First-principles data

formula & space group & case & theory & result \\
\hline
monoclinic Lu2Cr2C3 & C2/m, #12 & under biaxial strain of -0.8% in the (100) plane & r2SCAN & d_max from Lu to its first coordination shell 2.524 Å; relative change in the (100) interplanar spacing 0.839 % \\
monoclinic Lu2Br5 & P21/m, #11 & ε_[010] = +1.5%, uniaxial & r²SCAN+D3(BJ) & d_max from Lu to its first coordination shell 3.049 Å; average transverse strain -0.527 % \\
orthorhombic LuSe2 & Pmmn, #59 & ε_[100] = -1.5%, uniaxial & PBEsol & d_max from Lu to its first coordination shell 2.978 Å; average transverse strain 0.519 % \\
Lu2SSe2 & Immm & -1% uniaxial strain along [001] & r2SCAN & d_max from Lu to its first coordination shell 2.796 Å; average transverse strain 0.147 % \\
Lu2Si2O7 & C2/m & at 1.5 GPa & HSE06 & d_max from Lu to its first coordination shell 2.270 Å; ΔV/V -0.948 % \\
orthorhombic LuCu2Si & Cmcm, #63 & - & r2SCAN & d_max from Lu to its first coordination shell 3.101 Å \\
monoclinic LaLuCu2O5 & Cm, #8 & ε_[010] = +1.2%, uniaxial & r2SCAN & d_max from Lu to its first coordination shell 2.660 Å; average transverse strain -0.345 % \\
orthorhombic Lu3AlO6 & Cmc21, #36 & under biaxial strain of +1.2% in the (100) plane & HSE06 & d_max from Lu to its first coordination shell 2.548 Å; relative change in the (100) interplanar spacing -0.646 % \\
Lu6Se5 & C2/m & -0.8% biaxial strain in the (001) plane & r2SCAN & d_max from Lu to its first coordination shell 2.897 Å; relative change in the (001) interplanar spacing 0.853 % \\
Lu2ScAlO6 & C2/m & -3% uniaxial strain along [010] & r2SCAN & d_max from Lu to its first coordination shell 2.265 Å; average transverse strain 0.730 % \\